Relaxed structures from a DFT study of La on Hf's site next to interstitial H in HfO2 (Pca21)

They can include metastable forms and reference structures, such as a clean host or a free molecule. Learned potentials proposed many of the starting structures, and made any amorphous part.

A periodic cell (HHf47LaO96), relaxed in HSE06:
145
Lattice="-5.245 -10.0681 5.0615 -5.245 5.0341 -10.1229 5.245 -5.0341 -10.1229" pbc="T T T"
Hf -0.234 -1.002 -17.68
O -1.415 -4.823 -16.458
O -1.407 0.232 -16.438
O -0.713 -2.16 -15.926
Hf -2.447 -6.2 -15.181
Hf -2.447 -1.186 -15.183
Hf 0.158 -3.854 -15.12
O -3.84 -5.225 -13.917
O -1.231 -4.851 -13.905
O -3.83 -0.201 -13.932
O -1.218 0.191 -13.918
O -4.543 -7.908 -13.364
O -4.542 -2.879 -13.359
O -1.924 -2.178 -13.386
O -1.936 -7.171 -13.339
O 0.658 -2.908 -13.246
Hf -2.784 -8.887 -12.663
Hf -2.775 1.168 -12.661
Hf -5.407 -6.204 -12.648
Hf -0.168 -6.209 -12.643
Hf -2.789 -3.869 -12.644
Hf 2.455 -3.856 -12.635
Hf -0.182 -1.18 -12.629
O -4.011 -0.206 -11.455
O -4.023 -10.239 -11.38
O -1.383 -9.87 -11.394
O -4.019 -5.226 -11.387
O 1.229 -5.24 -11.373
O -1.399 -4.848 -11.385
O 3.845 -4.848 -11.361
O -1.413 0.19 -11.388
O -3.312 -7.902 -10.828
O -5.931 -7.187 -10.819
O -0.693 -7.198 -10.827
O -3.325 -2.875 -10.828
O 1.937 -2.879 -10.798
O -5.949 -2.159 -10.838
O -0.719 -2.19 -10.845
O -3.335 2.16 -10.788
Hf -5.088 1.1 -10.248
Hf -2.439 -11.221 -10.079
Hf -5.059 -8.87 -10.09
Hf 0.17 -8.89 -10.12
Hf -2.448 -6.207 -10.119
Hf 2.783 -6.214 -10.11
Hf -5.071 -3.856 -10.118
Hf 0.171 -3.874 -10.14
Hf -2.446 -1.192 -10.101
O -1.21 -9.874 -8.851
O -3.842 -5.23 -8.863
O 1.382 -5.234 -8.857
O -6.472 -4.835 -8.873
O -1.223 -4.838 -8.859
O 3.982 -4.782 -8.855
O -3.961 -0.268 -8.944
O -1.075 0.043 -8.922
O -6.481 0.266 -8.853
O -3.843 -10.256 -8.84
O -1.913 -12.214 -8.265
O -4.534 -7.898 -8.297
O 0.682 -7.904 -8.303
O -7.165 -7.196 -8.308
O -1.922 -7.202 -8.303
O 3.279 -7.144 -8.253
O -4.563 -2.9 -8.271
O 0.702 -2.885 -8.322
O -1.939 -2.167 -8.275
O -7.164 -2.142 -8.314
O -4.763 2.192 -8.312
H -5.47 1.641 -7.949
Hf -0.167 -11.238 -7.573
Hf -2.785 -8.893 -7.579
Hf 2.41 -8.879 -7.58
Hf -5.411 -6.196 -7.604
Hf -0.176 -6.2 -7.59
Hf -2.79 -3.867 -7.584
Hf -8.039 -3.842 -7.607
Hf 2.422 -3.844 -7.596
Hf -5.403 -1.17 -7.589
Hf -0.126 -1.223 -7.555
La -2.636 1.235 -7.545
O -6.63 -4.821 -6.367
O -4.024 -10.27 -6.318
O 1.216 -10.252 -6.32
O -1.403 -9.873 -6.32
O -9.269 -5.203 -6.345
O -4.023 -5.237 -6.329
O 1.224 -5.227 -6.333
O -1.407 -4.869 -6.332
O -4.086 -0.238 -6.242
O -1.262 0.046 -6.201
O -0.691 -12.223 -5.758
O -3.314 -7.907 -5.775
O 1.904 -7.899 -5.762
O -5.95 -7.207 -5.813
O -0.701 -7.202 -5.766
O -8.573 -2.859 -5.782
O -3.314 -2.88 -5.765
O 1.916 -2.86 -5.778
O -0.71 -2.258 -5.77
O -5.97 -2.168 -5.771
O -3.394 2.212 -5.505
Hf 0.172 -13.918 -5.069
Hf -5.054 -8.898 -5.069
Hf 0.164 -8.897 -5.051
Hf -7.68 -6.16 -5.12
Hf -2.454 -6.209 -5.067
Hf -5.069 -3.838 -5.084
Hf -2.446 -11.242 -5.046
Hf 0.179 -3.888 -5.044
Hf -2.452 -1.204 -5.017
O -3.785 -10.245 -3.786
O -1.2 -9.879 -3.791
O -9.134 -5.24 -3.806
O -3.851 -5.223 -3.8
O -1.226 -4.853 -3.798
O -6.475 -4.703 -3.83
O -3.837 -0.198 -3.754
O -1.218 0.202 -3.743
O -7.127 -6.953 -3.353
O -1.929 -7.205 -3.251
O -1.922 -12.219 -3.215
O -4.575 -7.903 -3.243
O -4.527 -2.855 -3.247
O 0.704 -2.882 -3.214
O -1.911 -2.179 -3.228
Hf -5.412 -6.153 -2.563
Hf -0.173 -6.234 -2.552
Hf -2.789 -8.895 -2.525
Hf -2.805 -3.86 -2.53
Hf -0.173 -1.176 -2.511
O -3.977 -10.267 -1.264
O -1.385 -9.863 -1.27
O -4.019 -5.222 -1.257
O -1.399 -4.856 -1.281
O -6.021 -7.277 -0.809
O -3.337 -7.889 -0.707
O -3.322 -2.874 -0.707
O -0.716 -2.18 -0.715
Hf -2.44 -11.236 -0.006
Hf -5.064 -8.916 0.01
Hf -2.461 -6.208 0.008
O -3.84 -10.26 1.262
O -3.85 -5.226 1.27
O -4.541 -7.887 1.81

A periodic cell (HHf47LaO96, charge -2), relaxed in HSE06:
145
Lattice="-5.245 -10.0681 5.0615 -5.245 5.0341 -10.1229 5.245 -5.0341 -10.1229" pbc="T T T"
Hf -0.171 -1.192 -17.703
O -1.409 -4.861 -16.483
O -1.418 0.187 -16.436
O -0.708 -2.163 -15.886
Hf -2.454 -6.198 -15.2
Hf 0.169 -3.856 -15.156
Hf -2.455 -1.183 -15.169
O -1.308 -4.764 -13.979
O -3.874 -5.251 -13.927
O -3.85 -0.197 -13.913
O -1.223 0.201 -13.914
O -2.024 -7.298 -13.473
O -4.539 -2.865 -13.372
O 0.712 -2.826 -13.351
O -4.592 -7.934 -13.349
O -1.93 -2.137 -13.34
Hf -2.822 -8.923 -12.661
Hf -5.423 -6.213 -12.662
Hf -2.773 -3.881 -12.663
Hf -2.794 1.169 -12.651
La -0.05 -6.385 -12.6
Hf 2.503 -3.82 -12.618
Hf -0.169 -1.162 -12.642
O -4.06 -10.258 -11.38
O -1.452 -9.942 -11.388
O -4.036 -5.226 -11.414
O 3.91 -4.804 -11.365
O -4.025 -0.188 -11.39
O -1.405 0.209 -11.373
O 1.36 -5.104 -11.279
O -1.447 -4.792 -11.312
O -3.334 -7.898 -10.851
O -3.336 -2.851 -10.859
O -5.958 -2.181 -10.888
O -5.956 -7.206 -10.835
O 1.913 -2.779 -10.825
O -0.69 -2.147 -10.845
O -3.313 2.175 -10.847
O -0.75 -7.209 -10.491
Hf 0.199 -8.937 -10.174
Hf -5.08 -3.863 -10.165
Hf -2.465 -11.25 -10.107
Hf -5.08 -8.894 -10.124
Hf -2.462 -6.209 -10.089
Hf 2.834 -6.163 -10.096
Hf 0.177 -3.831 -10.097
Hf -2.45 -1.178 -10.134
Hf -5.067 1.177 -10.114
O -3.841 -10.248 -8.855
O -1.216 -9.858 -8.864
O -3.876 -5.236 -8.889
O -6.464 -4.851 -8.89
O -3.815 -0.188 -8.85
O -6.439 0.169 -8.87
O 1.414 -5.227 -8.812
O -1.194 -4.854 -8.844
O 4.031 -4.839 -8.838
O -1.216 0.192 -8.834
O -4.551 -2.864 -8.416
O -1.878 -2.2 -8.391
O -1.901 -12.21 -8.306
O -4.549 -7.906 -8.314
O 0.705 -7.929 -8.266
O -7.161 -7.208 -8.314
O 3.327 -7.202 -8.282
O 0.698 -2.862 -8.273
O -7.154 -2.178 -8.306
O -4.539 2.161 -8.297
O -1.997 -7.138 -8.163
Hf -2.771 -3.881 -7.686
Hf -0.157 -11.221 -7.596
Hf -2.794 -8.887 -7.576
Hf 2.455 -8.901 -7.591
Hf -5.428 -6.216 -7.623
Hf -0.164 -6.233 -7.596
Hf 2.447 -3.857 -7.569
Hf -8.042 -3.85 -7.603
Hf -5.382 -1.191 -7.584
Hf -0.213 -1.176 -7.553
Hf -2.788 1.16 -7.549
O -3.997 -5.252 -6.371
O -6.64 -4.859 -6.374
O -4.034 -10.227 -6.321
O 1.217 -10.249 -6.329
O -1.398 -9.861 -6.329
O -9.229 -5.219 -6.309
O 1.212 -5.237 -6.31
O -1.406 -4.833 -6.331
O -4.077 -0.166 -6.314
O -1.45 0.142 -6.291
O -3.352 -2.794 -6.113
O -0.702 -12.214 -5.769
O 1.93 -7.909 -5.761
O -5.933 -7.197 -5.786
O 1.91 -2.872 -5.765
O -8.6 -2.849 -5.815
O -5.972 -2.198 -5.813
O -3.344 2.207 -5.802
O -3.323 -7.915 -5.732
O -0.688 -7.188 -5.739
O -0.738 -2.196 -5.733
Hf -5.017 -3.888 -5.178
Hf 0.181 -13.913 -5.063
Hf -7.677 -6.205 -5.064
Hf -2.44 -6.21 -5.073
Hf 0.161 -3.879 -5.055
Hf -2.452 -11.205 -5.044
Hf -5.082 -8.887 -5.034
Hf 0.177 -8.892 -5.049
Hf -2.535 -1.34 -4.926
O -4.017 -2.685 -3.855
O -3.851 -10.252 -3.779
O -1.223 -9.86 -3.792
O -9.083 -5.241 -3.797
O -3.888 -5.246 -3.811
O -6.438 -4.822 -3.838
O -1.245 -4.845 -3.805
O -3.708 -0.012 -3.838
O -1.164 0.162 -3.755
O -7.155 -7.205 -3.257
O -1.936 -12.227 -3.239
O -4.555 -7.899 -3.212
O -1.932 -7.198 -3.241
O 0.729 -2.874 -3.246
O -1.826 -2.181 -3.105
Hf -2.81 -8.882 -2.51
Hf -5.423 -6.182 -2.53
Hf -0.179 -6.196 -2.54
Hf -2.887 -3.884 -2.49
Hf -0.124 -1.177 -2.5
H -4.946 -3.63 -2.05
O -4.05 -10.284 -1.254
O -1.418 -9.901 -1.286
O -1.378 -4.818 -1.271
O -3.918 -5.406 -1.228
O -3.296 -7.976 -0.661
O -5.955 -7.23 -0.713
O -3.298 -2.826 -0.7
O -0.655 -2.126 -0.638
Hf -2.461 -11.239 -0.004
Hf -5.104 -8.922 0.013
Hf -2.42 -6.237 0.003
O -3.822 -10.266 1.277
O -3.825 -5.23 1.265
O -4.552 -7.895 1.816

A periodic cell (HHf47LaO96), relaxed in DD-r2SCAN (21.2% exact exchange):
145
Lattice="-5.2256 -10.0338 5.043 -5.2256 5.0169 -10.086 5.2256 -5.0169 -10.086" pbc="T T T"
Hf -0.235 -0.996 -17.621
O -1.403 -4.8 -16.403
O -1.395 0.238 -16.382
O -0.704 -2.146 -15.86
Hf -2.442 -6.177 -15.128
Hf 0.154 -3.845 -15.067
Hf -2.441 -1.18 -15.132
O -3.836 -5.213 -13.87
O -1.237 -4.83 -13.858
O -3.826 -0.207 -13.884
O -1.224 0.195 -13.872
O -4.536 -7.889 -13.304
O -1.939 -7.138 -13.278
O -4.535 -2.877 -13.3
O -1.925 -2.163 -13.329
O 0.644 -2.907 -13.187
Hf -2.775 -8.859 -12.619
Hf -5.389 -6.181 -12.605
Hf -0.169 -6.187 -12.599
Hf -2.781 -3.858 -12.601
Hf 2.443 -3.843 -12.594
Hf -0.183 -1.175 -12.587
Hf -2.766 1.162 -12.616
O -1.372 -9.827 -11.356
O -3.991 -0.21 -11.414
O -1.401 0.195 -11.352
O -4.001 -10.214 -11.343
O -4 -5.214 -11.349
O 1.23 -5.227 -11.335
O -1.39 -4.827 -11.347
O 3.835 -4.825 -11.325
O -3.296 -7.884 -10.777
O -5.905 -7.155 -10.768
O -0.686 -7.165 -10.776
O -3.309 -2.873 -10.779
O -0.713 -2.176 -10.798
O -5.923 -2.145 -10.789
O 1.934 -2.876 -10.749
O -3.316 2.145 -10.732
Hf -5.072 1.097 -10.209
Hf 0.167 -8.861 -10.086
Hf -5.043 -8.843 -10.056
Hf -2.443 -6.183 -10.085
Hf 2.77 -6.19 -10.076
Hf 0.168 -3.862 -10.107
Hf -5.057 -3.845 -10.084
Hf -2.44 -1.186 -10.069
Hf -2.433 -11.18 -10.046
O -3.957 -0.274 -8.915
O -1.074 0.042 -8.898
O -3.839 -10.228 -8.811
O -1.216 -9.835 -8.823
O -3.838 -5.218 -8.835
O 1.368 -5.222 -8.829
O -6.459 -4.814 -8.844
O -1.228 -4.816 -8.831
O 3.958 -4.761 -8.828
O -6.469 0.268 -8.827
O -4.528 -7.88 -8.256
O 0.671 -7.885 -8.262
O -7.148 -7.164 -8.265
O -1.925 -7.17 -8.262
O 0.69 -2.884 -8.283
O -7.147 -2.128 -8.274
O -4.753 2.181 -8.276
O -1.915 -12.162 -8.222
O 3.259 -7.113 -8.214
O -4.556 -2.898 -8.23
O -1.941 -2.151 -8.235
H -5.449 1.633 -7.901
Hf -2.776 -8.865 -7.554
Hf 2.399 -8.851 -7.556
Hf -5.393 -6.173 -7.578
Hf -0.177 -6.177 -7.566
Hf -2.781 -3.855 -7.56
Hf -8.011 -3.831 -7.582
Hf 2.411 -3.833 -7.571
Hf -5.386 -1.166 -7.564
Hf -0.168 -11.197 -7.548
Hf -0.125 -1.217 -7.531
La -2.624 1.235 -7.525
O -4.003 -10.242 -6.299
O 1.218 -10.222 -6.301
O -1.392 -9.832 -6.301
O -9.231 -5.19 -6.326
O -4.002 -5.225 -6.311
O 1.226 -5.216 -6.314
O -6.6 -4.798 -6.348
O -1.395 -4.845 -6.312
O -4.066 -0.243 -6.223
O -1.252 0.049 -6.183
O -5.924 -7.173 -5.777
O -8.537 -2.857 -5.751
O -0.684 -12.172 -5.726
O -3.296 -7.887 -5.744
O 1.902 -7.88 -5.732
O -0.694 -7.169 -5.735
O -3.296 -2.878 -5.735
O 1.913 -2.859 -5.746
O -5.944 -2.153 -5.74
O -0.703 -2.243 -5.737
O -3.373 2.192 -5.466
Hf 0.168 -13.872 -5.054
Hf -5.037 -8.87 -5.055
Hf -2.447 -6.185 -5.051
Hf -7.655 -6.134 -5.102
Hf -5.052 -3.826 -5.07
Hf -2.44 -11.201 -5.03
Hf 0.16 -8.868 -5.035
Hf 0.175 -3.878 -5.029
Hf -2.446 -1.197 -5.003
O -3.779 -10.215 -3.775
O -1.206 -9.839 -3.78
O -9.112 -5.223 -3.799
O -3.845 -5.209 -3.791
O -1.231 -4.831 -3.787
O -6.46 -4.677 -3.823
O -3.833 -0.204 -3.744
O -1.224 0.208 -3.735
O -7.12 -6.903 -3.322
O -1.924 -12.171 -3.193
O -4.573 -7.884 -3.22
O -1.932 -7.172 -3.23
O -4.519 -2.853 -3.225
O 0.692 -2.881 -3.19
O -1.913 -2.163 -3.207
Hf -5.392 -6.127 -2.556
Hf -2.781 -8.866 -2.518
Hf -0.174 -6.21 -2.545
Hf -2.795 -3.848 -2.525
Hf -0.175 -1.169 -2.506
O -3.957 -10.238 -1.262
O -1.376 -9.824 -1.269
O -3.999 -5.209 -1.256
O -1.39 -4.835 -1.282
O -5.996 -7.244 -0.797
O -3.321 -7.869 -0.696
O -3.305 -2.872 -0.694
O -0.708 -2.165 -0.702
Hf -2.434 -11.197 -0.007
Hf -5.048 -8.886 0.008
Hf -2.453 -6.184 0.005
O -3.836 -10.231 1.254
O -3.846 -5.214 1.261
O -4.534 -7.867 1.814

A periodic cell (HHf47LaO96, charge -2), relaxed in DD-r2SCAN (21.2% exact exchange):
145
Lattice="-5.2256 -10.0338 5.043 -5.2256 5.0169 -10.086 5.2256 -5.0169 -10.086" pbc="T T T"
Hf -0.169 -1.187 -17.64
O -1.392 -4.84 -16.423
O -1.405 0.191 -16.379
O -3.295 -2.875 -15.813
O -0.699 -2.149 -15.817
Hf -2.446 -6.176 -15.146
Hf 0.169 -3.845 -15.103
Hf -2.446 -1.178 -15.116
O -3.868 -5.239 -13.879
O -1.309 -4.742 -13.93
O -3.844 -0.202 -13.866
O -1.226 0.204 -13.866
O -2.032 -7.263 -13.411
O -4.583 -7.918 -13.287
O -4.529 -2.864 -13.311
O 0.704 -2.824 -13.291
O -1.929 -2.123 -13.279
Hf -2.81 -8.898 -12.615
La -0.047 -6.368 -12.559
Hf -5.401 -6.191 -12.617
Hf -2.763 -3.87 -12.617
Hf 2.497 -3.81 -12.573
Hf -0.167 -1.157 -12.598
Hf -2.783 1.162 -12.606
O -4.013 -5.216 -11.375
O -4.002 -0.194 -11.35
O -4.038 -10.229 -11.339
O -1.442 -9.906 -11.346
O -1.434 -4.77 -11.273
O 3.904 -4.784 -11.325
O -1.391 0.213 -11.334
O 1.363 -5.092 -11.241
O -3.312 -7.881 -10.798
O -5.926 -7.174 -10.783
O -3.317 -2.85 -10.808
O 1.914 -2.779 -10.773
O -5.929 -2.169 -10.839
O -0.68 -2.133 -10.796
O -3.293 2.159 -10.797
O -0.734 -7.175 -10.431
Hf -2.456 -11.211 -10.071
Hf -5.062 -8.867 -10.088
Hf 0.197 -8.91 -10.134
Hf -2.453 -6.187 -10.054
Hf 2.825 -6.145 -10.06
Hf -5.062 -3.855 -10.131
Hf 0.177 -3.822 -10.063
Hf -2.44 -1.173 -10.099
Hf -5.047 1.169 -10.077
O -3.868 -5.226 -8.86
O -6.448 -4.83 -8.859
O -3.833 -10.219 -8.824
O -1.218 -9.819 -8.832
O 1.403 -5.217 -8.784
O -1.195 -4.834 -8.816
O 4.01 -4.818 -8.808
O -3.806 -0.195 -8.819
O -6.42 0.172 -8.837
O -1.218 0.195 -8.804
O -4.541 -2.864 -8.377
O -1.874 -2.188 -8.354
O -1.899 -12.162 -8.265
O -4.538 -7.889 -8.271
O -7.141 -7.178 -8.273
O -7.132 -2.163 -8.263
O -4.527 2.145 -8.255
O 0.698 -7.914 -8.219
O 3.309 -7.172 -8.241
O 0.691 -2.862 -8.232
O -1.997 -7.107 -8.121
Hf -2.761 -3.871 -7.663
Hf -0.154 -11.182 -7.569
Hf 2.45 -8.875 -7.564
Hf -5.407 -6.195 -7.597
Hf -0.163 -6.212 -7.572
Hf -8.01 -3.841 -7.576
Hf -5.358 -1.188 -7.555
Hf -2.782 -8.86 -7.55
Hf 2.439 -3.848 -7.545
Hf -0.21 -1.172 -7.528
Hf -2.776 1.153 -7.523
O -3.973 -5.241 -6.351
O -6.608 -4.838 -6.352
O -4.01 -10.199 -6.299
O 1.222 -10.221 -6.308
O -1.384 -9.822 -6.307
O -9.186 -5.207 -6.288
O 1.215 -5.227 -6.291
O -1.393 -4.811 -6.311
O -4.051 -0.174 -6.289
O -1.436 0.146 -6.27
O -3.336 -2.787 -6.094
O -5.903 -7.165 -5.753
O -8.561 -2.848 -5.783
O -5.944 -2.185 -5.777
O -3.325 2.193 -5.772
O -0.692 -12.165 -5.735
O -3.303 -7.897 -5.698
O -0.678 -7.156 -5.707
O 1.91 -2.871 -5.734
O -0.73 -2.183 -5.7
Hf -4.995 -3.88 -5.163
Hf -2.431 -6.188 -5.057
Hf 0.181 -13.868 -5.043
Hf -2.443 -11.165 -5.027
Hf -5.063 -8.861 -5.017
Hf 0.177 -8.864 -5.033
Hf -7.648 -6.183 -5.047
Hf 0.161 -3.869 -5.04
Hf -2.527 -1.335 -4.911
O -3.845 -10.224 -3.766
O -1.227 -9.821 -3.779
O -9.055 -5.23 -3.784
O -3.879 -5.235 -3.801
O -6.419 -4.797 -3.823
O -1.25 -4.82 -3.791
O -3.994 -2.685 -3.844
O -3.696 -0.014 -3.826
O -1.165 0.165 -3.743
O -1.935 -12.179 -3.215
O -4.544 -7.881 -3.189
O -7.133 -7.175 -3.235
O -1.931 -7.166 -3.218
O 0.719 -2.873 -3.224
O -1.825 -2.163 -3.074
Hf -2.797 -8.855 -2.503
Hf -5.401 -6.162 -2.521
Hf -0.178 -6.174 -2.532
Hf -2.869 -3.876 -2.481
Hf -0.122 -1.172 -2.491
H -4.926 -3.614 -2.035
O -4.027 -10.256 -1.252
O -1.405 -9.864 -1.283
O -1.364 -4.798 -1.267
O -3.897 -5.392 -1.229
O -5.926 -7.2 -0.699
O -3.277 -2.829 -0.683
O -3.277 -7.956 -0.647
O -0.643 -2.113 -0.622
Hf -2.452 -11.201 -0.005
Hf -5.085 -8.895 0.012
Hf -2.41 -6.217 0.004
O -3.813 -10.238 1.27
O -3.817 -5.219 1.258
O -4.539 -7.876 1.821

A periodic cell (HHf47LaO96), relaxed in r2SCAN:
145
Lattice="-5.2462 -10.0603 5.0588 -5.2462 5.0301 -10.1176 5.2462 -5.0301 -10.1176" pbc="T T T"
Hf -0.236 -0.996 -17.678
O -1.414 -4.812 -16.451
O -1.404 0.24 -16.432
O -0.706 -2.153 -15.909
Hf -2.451 -6.193 -15.178
Hf -2.449 -1.184 -15.182
Hf 0.155 -3.854 -15.116
O -3.846 -5.228 -13.911
O -1.237 -4.841 -13.899
O -3.836 -0.21 -13.926
O -1.224 0.197 -13.914
O -1.935 -2.17 -13.37
O -4.555 -7.908 -13.345
O -1.948 -7.158 -13.319
O -4.554 -2.884 -13.341
O 0.646 -2.913 -13.227
Hf -2.786 -8.882 -12.662
Hf -2.778 1.164 -12.66
Hf -5.411 -6.198 -12.647
Hf -0.17 -6.204 -12.641
Hf -2.793 -3.868 -12.643
Hf 2.453 -3.853 -12.635
Hf -0.185 -1.178 -12.628
O -4.019 -10.242 -11.376
O -1.38 -9.851 -11.39
O -4.02 -5.23 -11.382
O 1.23 -5.243 -11.369
O -1.399 -4.837 -11.381
O 3.846 -4.836 -11.358
O -4.009 -0.213 -11.449
O -1.412 0.198 -11.385
O -3.307 -7.904 -10.811
O -5.927 -7.175 -10.801
O -0.687 -7.184 -10.809
O -3.321 -2.88 -10.811
O 1.943 -2.883 -10.782
O -5.945 -2.151 -10.822
O -0.715 -2.182 -10.831
O -3.329 2.152 -10.767
Hf -5.091 1.1 -10.245
Hf -2.441 -11.208 -10.078
Hf -5.062 -8.866 -10.089
Hf 0.168 -8.885 -10.12
Hf -2.452 -6.2 -10.119
Hf 2.782 -6.207 -10.11
Hf -5.076 -3.855 -10.118
Hf 0.169 -3.873 -10.142
Hf -2.45 -1.189 -10.102
O -3.849 -5.234 -8.861
O 1.376 -5.238 -8.855
O -6.48 -4.825 -8.871
O -1.23 -4.826 -8.857
O 3.976 -4.77 -8.854
O -3.971 -0.278 -8.942
O -1.075 0.042 -8.924
O -6.49 0.272 -8.852
O -3.85 -10.256 -8.836
O -1.217 -9.859 -8.848
O -4.547 -7.9 -8.282
O 0.672 -7.905 -8.287
O -7.178 -7.184 -8.291
O -1.934 -7.19 -8.288
O -4.575 -2.906 -8.255
O 0.691 -2.891 -8.309
O -1.951 -2.156 -8.259
O -7.176 -2.135 -8.3
O -4.77 2.191 -8.305
O -1.924 -12.195 -8.247
O 3.27 -7.131 -8.239
H -5.473 1.635 -7.932
Hf -0.169 -11.227 -7.573
Hf -2.788 -8.888 -7.579
Hf 2.408 -8.873 -7.582
Hf -5.415 -6.189 -7.605
Hf -0.179 -6.193 -7.592
Hf -2.793 -3.866 -7.587
Hf -8.043 -3.841 -7.608
Hf 2.419 -3.843 -7.597
Hf -5.408 -1.168 -7.591
Hf -0.126 -1.22 -7.556
La -2.636 1.238 -7.549
O -6.63 -4.809 -6.367
O -4.024 -10.27 -6.315
O 1.218 -10.251 -6.318
O -1.402 -9.856 -6.318
O -9.272 -5.205 -6.344
O -4.022 -5.241 -6.329
O 1.227 -5.232 -6.333
O -1.405 -4.856 -6.331
O -4.087 -0.244 -6.241
O -1.261 0.05 -6.199
O -3.308 -7.907 -5.762
O -5.946 -7.192 -5.796
O -0.695 -7.188 -5.752
O -8.569 -2.864 -5.769
O -3.308 -2.885 -5.752
O 1.923 -2.867 -5.763
O -5.966 -2.159 -5.756
O -0.703 -2.25 -5.754
O -0.685 -12.204 -5.743
O 1.911 -7.901 -5.748
O -3.386 2.2 -5.48
Hf 0.169 -13.908 -5.073
Hf -5.057 -8.892 -5.073
Hf 0.161 -8.892 -5.054
Hf -7.685 -6.153 -5.121
Hf -2.456 -6.202 -5.07
Hf -5.071 -3.837 -5.089
Hf -2.45 -11.231 -5.048
Hf 0.177 -3.889 -5.047
Hf -2.455 -1.202 -5.019
O -3.79 -10.243 -3.784
O -1.206 -9.863 -3.79
O -9.144 -5.239 -3.809
O -3.857 -5.225 -3.801
O -1.232 -4.841 -3.798
O -6.481 -4.686 -3.833
O -3.844 -0.206 -3.754
O -1.224 0.211 -3.743
O -7.147 -6.924 -3.336
O -1.933 -12.203 -3.201
O -4.592 -7.903 -3.229
O -1.942 -7.192 -3.24
O -4.538 -2.86 -3.234
O 0.694 -2.887 -3.201
O -1.923 -2.169 -3.217
Hf -0.176 -6.227 -2.555
Hf -5.414 -6.142 -2.567
Hf -2.792 -8.889 -2.528
Hf -2.807 -3.859 -2.535
Hf -0.176 -1.173 -2.515
O -3.977 -10.266 -1.264
O -1.386 -9.848 -1.271
O -4.018 -5.225 -1.258
O -1.399 -4.846 -1.283
O -6.017 -7.263 -0.799
O -3.333 -7.889 -0.697
O -3.316 -2.879 -0.696
O -0.71 -2.171 -0.705
Hf -2.443 -11.227 -0.01
Hf -5.067 -8.909 0.007
Hf -2.463 -6.201 0.003
O -3.846 -10.26 1.26
O -3.857 -5.229 1.267
O -4.553 -7.887 1.82
